First-principles data

Calculations on vanadium (V, which isn't a vacancy) on Si's site in alpha-quartz SiO2 (P3221) (charge 0, spin 1/2, about C2 symmetry, nucleus: O with 2 Si at 1.61 Å, 3.99 Å from the atom with the most spin, mean of 2 alike) with r2SCAN on HSE06 geometries yield a nuclear quadrupole coupling constant of ¹⁷O of -5.00 MHz and a local spin population from Voronoi analysis of -0.001 electrons.
With r2SCAN+rVV10, we obtain for an N atom (bonded to 2 C and Hf; accepting an H bond from O) of intact adsorbed Hf(NEtMe)4 on hydroxylated monoclinic HfO2(-111), with 2.3 terminal OH and 2.3 bridging OH per nm² (coverage 0.76 per nm²) a smallest bonded N–C distance of 1.46 Å, a largest bonded N–C distance of 1.47 Å, an interatomic distance between bonded N and Hf atoms of 2.17 Å, a hydrogen-bond distance to the H of the donor O–H group of 1.92 Å and a height above the topmost non-hydrogen atom of the adsorbate-free surface of 1.5 Å.
Calculations on the decomposition of surface-bound AlH3Br to surface-bound AlH2Br and hydrogen adatom on Mo(110) with harmonic transition-state theory on rev-vdW-DF2 (remark: this method missed its lab check on barriers; a bond is so stretched that an adsorbate may be little more than its pieces) yield a log10 of the forward rate coefficient in s⁻¹ at 200 °C of 12.4, a log10 of the forward rate coefficient in s⁻¹ at 300 °C of 12.5 and a log10 of the forward rate coefficient in s⁻¹ at 400 °C of 12.6.
With LAK ΔSCF on r2SCAN geometries, we obtain for an In atom (with a share of the trapped electrons; neighbours O at 2.11, 2.16, 2.16, 2.25 and 2.27 Å; nearest metal In at 2.82 Å; 3.74 Å from the defect) at an O vacancy holding one H (charge -1; as H on metal; the missing O was bonded to 1 In and 3 Zn; nearest metals Zn at 1.8 Å, Zn at 2.1 Å, In at 2.2 Å, Zn at 2.4 Å and Zn at 3.3 Å) in amorphous In-Zn-O with In:Zn = 1:1 (remark: not checked against measurements; a learned potential made the glass; it may ionize in a larger cell; metals trap two of the electrons, and in HSE06 such forms are almost never as stable as charge +1; without the cell's charged background, about 0.2 eV higher per unit of positive charge) an In 3d core-level binding energy shift relative to the In average in the defect-free film of -0.58 eV.
With LAK on r2SCAN geometries, we obtain for a Zn atom (neighbours O at 1.93, 2.03 and 2.05 Å; H at 1.69 Å; nearest metal Zn at 3.06 Å; 1.69 Å from the defect) at interstitial H (charge -1; as H on metal; nearest metals Zn at 1.7 Å, Zn at 1.8 Å, In at 3.1 Å, In at 3.4 Å and Zn at 3.7 Å) in amorphous InGaZnO4 with a low mass density of 5.24 g cm⁻³ (remark: such values missed their lab check; a learned potential made the glass; the structure isn't a minimum in HSE06; usually not the lowest form at this charge; includes a lasting rearrangement of the glass) a ⁶⁷Zn NMR quadrupolar coupling parameter C_Q of -19.5 MHz and an asymmetry parameter of the nuclear quadrupole interaction of 0.59.
With HSE06-D3(BJ)//r2SCAN+rVV10 with a CCSD(T) cluster correction, we obtain for the reaction SiHCl(g) → SiHCl* (addition to dangling bonds; the Si atom bridges the two sites) at the two atoms of the upper terrace's last dimer (bare Si and bare Si) on otherwise H-covered Si(001)-2×1 with rebonded SB steps (4.73 nm² cell) (remark: not checked against measurements) a ΔE_rxn from the separated reactants to the product of -3.04 eV.
Calculations on monoclinic (P21/c) HfO2 with Dy on 6.25% of the cation sites and compensating vacancies on 1.56% of the O sites (stress-free, one quasi-random Hf30Dy2O63 cell) with HSE06 yield a tr(ε^S)/3 (static, relative) of 16.8, a lowest principal clamped static permittivity ε^S of 14.5, an intermediate principal clamped static permittivity ε^S of 17.2 and a maximum principal value of the clamped static dielectric tensor (constant strain) of 18.7.
With ωB97M-V/SMD//B3LYP-D4, we obtain for the aqueous cleavage of the Si-N bond of Si(NH2)3-NHSiF3 (a cluster model of silicon nitride) by water (helped by H3PO4) (3 further explicit waters, etchant at 1 mol/L, an alternative to the lowest path found, associative path) (remark: this method missed its lab check; ωB97M-V's Si-N barriers are far below those from measured etch rates) a largest free energy barrier at 25 °C measured from the reactants or any preceding minimum of 119.3 kJ/mol.
With RPA@PBEsol//r2SCAN+rVV10, we obtain for SiCl4 on NH-terminated TiN(111), with 1 ML NH in the next-layer N sites (molecularly adsorbed at 1.08 per nm²) (remark: not checked against measurements; an idealized termination) an Ead (negative values indicate attraction to the surface) of -0.32 eV.
Calculations on the reaction Ru(EtCp)(dmpd)* → Ru(cyclo[C(CHCH3)CHCHCHCH])(dmpd)* + H* on Ru(0001) precovered with 7.5 O per nm² (1.59 nm² cell, dmpd: 2,4-dimethylpentadienyl) with harmonic transition-state theory on RPBE//rev-vdW-DF2 (remark: the barrier may be too high, as the path starts above the reactants' lowest state; may be too fast, as any rise to the separated fragments isn't counted; the reactant is unbound in this method, so this means little) yield a log10 of the forward rate coefficient in s⁻¹ at 200 °C of 2.9, a log10 of the forward rate coefficient in s⁻¹ at 300 °C of 4.6 and a log10 of the forward rate coefficient in s⁻¹ at 400 °C of 5.9.
With ωB97M-V//r2SCAN+rVV10, we obtain for HF/β-Si3N4(0001) with 6.0 NH2 and 6.0 NH per nm² (molecularly adsorbed at 0.67 per nm²) (remark: not checked against measurements) an Ead (negative values indicate attraction to the surface) of -0.67 eV.
Calculations on interstitial H near the interface of h-BN on monolayer MoS2 (0.5 Å into the h-BN from interface 1, bonded to 1 N at charge +1, bonded to 1 S at charge -1) with HSE06+D3(BJ) (remark: one site in one model) yield a total spin moment in charge state +1 of 0.00 Bohr magnetons, a shortest interatomic distance from the H atom to a bonded neighbour, N, charge state +1 of 1.06 Å and a partial charge of the hydrogen atom from intrinsic atomic orbitals, charge state +1 of 0.32 e.
With HSE06, we obtain for hydrogen interstitial near the heterointerface of an amorphous Al2O3 film on amorphous SiO2 (1.5 Å deep in the amorphous SiO2 measured from interface #2, number of bonds: 1 to O for charge +1 e, 1 to Al for charge -1 e) (remark: one site in one model; a metastable level; the H stays a proton, with its electrons on the stack's own atoms; this method missed its lab check; includes rebonding) a vertical CTL (0 → -1) referenced to the VBM of a-Al2O3 of 5.66 eV, a reorganization energy in the final charge state, q = 0 → -1 of 2.95 eV, a vertical CTL (-1 → 0) referenced to the VBM of a-Al2O3 of 0.11 eV, a reorganization energy in the final charge state, q = -1 → 0 of 2.60 eV and a configuration coordinate displacement ΔQ for the 0/-1 transition of 11.9 amu^½ Å.
With HSE06, we obtain for H at an interstitial site in amorphous In-Ga-Zn oxide (In:Ga:Zn = 5:1:3 at. ratio) (remark: a learned potential made the glass; not checked against measurements; only 4 of 24 sites gave a value; in r2SCAN it would probably ionise first at some sites; a larger cell would probably lower r2SCAN's barrier at most sites) a standard deviation across sites of the minimum activation energy for a single hop of H from a metal to a hydroxyl, in the -1 charge state of 0.14 eV.
Calculations on regular Al-O bond near the a-Al2O3/a-InGa3Zn2O8 interface (0.1 Å into the amorphous InGa3Zn2O8 from interface 1, total charge 0, reaction: among the atoms of Al-O + H2, a step that breaks In-O and H-H and forms In-H, Zn-O and O-H) with HSE06 (remark: one path at one site in one model; not checked against measurements) yield an energy of the reaction-path starting point relative to the neutral site and H2 at infinite separation of 1.27 eV and a final-state energy relative to the isolated neutral site and gas-phase H2 of 2.16 eV.